Simulation summary

Within r2SCAN+rVV10, a C atom (in C8H22HfN3; bonded to 2 H, N and C; one of 4 alike) of the adsorbed product of the step O-Hf(NEt2)3* + NH3 → O-Hf(NH2)(NEt2)2* + HNEt2 (earlier: Hf(NEt2)4 binds at O-H and loses NEt2 as HNEt2) on α-cristobalite SiO2(101) with 4.9 single silanols per nm² (coverage 0.61 per nm²) (remark: the product may have lower forms) is found to have a minimum bond distance r_min(C–H) of 1.09 Å, a C-H bond length (max) of 1.10 Å, a bond distance R(C–N) of 1.45 Å, a C–C bond length of 1.53 Å and a height relative to the topmost heavy atom of the surface before adsorption of 4.0 Å.